Crystal  Space group  Method  Result
Sc₆Ru₅Ga  Immm, No. 71  r²SCAN  mean Bader atomic volume of scandium 10.2 Å3; mean Bader atomic volume of ruthenium 23.3 Å3; mean Bader atomic volume of gallium 21.4 Å3
YCu₄Ge₂  Cmmm, No. 65  r²SCAN  real part of the dielectric constant at a wavelength of 633 nm -2.8; absorptive part ε2 of the complex permittivity for 633 nm light 14
C₂₂H₂₄O₈  P1̄, No. 2  r2SCAN+rVV10  C 2p PDOS per atom integrated over occupied states 2.6; band center ε_2p − E_VBM of occupied C states -5.53 eV; H 1s PDOS per atom integrated over occupied states 0.6; band center ε_1s − E_VBM of occupied H states -5.93 eV; O 2p PDOS per atom integrated over occupied states 4.3; band center ε_2p − E_VBM of occupied O states -5.03 eV
La₂Rh₂O₇  Fd3̄m, No. 227  r²SCAN  K0 189 GPa
C₁₂H₁₄N₂O₆P₂Zn  P1̄, No. 2  r2SCAN+rVV10  C 2p PDOS per atom integrated over occupied states 2.9; band center ε_2p − E_VBM of occupied C states -4.66 eV; P 3p PDOS per atom integrated over occupied states 1.3; band center ε_3p − E_VBM of occupied P states -5.31 eV; O 2p PDOS per atom integrated over occupied states 5.1; band center ε_2p − E_VBM of occupied O states -2.90 eV
MnRh₆SiAs₃  P6̄m2, No. 187  r²SCAN  relative change in magnetic moment per unit volumetric strain, (dM/M)/(dV/V) 0.28; hydrostatic bulk modulus 201 GPa
C15H12N4  P-1  r2SCAN+rVV10  elastic tensor component C44 6.6 GPa; elastic tensor component C55 4.0 GPa; elastic tensor component C66 2.1 GPa; elastic tensor component C14 1.5 GPa; elastic tensor component C15 1.2 GPa; elastic tensor component C16 2.0 GPa
V₂FeCoP₂  Pmc2₁, No. 26  r²SCAN  shortest Fe–P bond length 2.19 Å; shortest Co–P bond length 2.20 Å; shortest V–P bond length 2.41 Å